1. zinc metasilicate in Ibam, magnesium at the zinc position, site fraction 1/8: PBEsol a 9.377 Å, lattice parameter b 10.90 Å, c 5.483 Å, average of the 4 shortest interatomic distances from the doping site 1.933 Å, ΔV_atom/V_atom 0.099 %
2. In2GaAlN4 in I-42m, neutral Ga vacancy, 32-atom cell: PBE total spin magnetic moment of the cell 1 Bohr magnetons, largest single-site spin moment (m_max) 0.182 Bohr magnetons
3. TiSi3O8 in P2/m, neutral native oxygen interstitial, 48-atom supercell, referenced to the pure elements: SevenNet-l3i5 (machine-learned potential) formation enthalpy 1.86 eV
4. Ge5Si7 in P1, antimony at the germanium position (site 5 of 5), site fraction 1/10: PBEsol a 3.931 Å, lattice parameter b 6.871 Å, c 10.35 Å, average of the 4 shortest interatomic distances from the doping site 2.581 Å, ΔV_atom/V_atom 1.638 %
5. tetradymite-type Sb2SeTe2 in R-3m, nanosheet, 2 layers thick: PBE+D3(BJ) cleaving energy 0.48 J/m^2
6. zinc blende cadmium selenide (1 1 0), 6.6 Å thick: bond-order (force field) surface energy per unit area 0.75 J/m^2
7. Cd2HgZn2S5 in R3m, neutral cadmium-site vacancy (site 2 of 2), 30-atom supercell, referenced to the pure elements: SevenNet-0 (machine-learned potential) formation enthalpy 2.96 eV
8. InGaNAs (11-20) in R3m, 5.6 Å thick: PET-MAD-S 1.6 (machine-learned potential) surface energy per unit area 0.80 J/m^2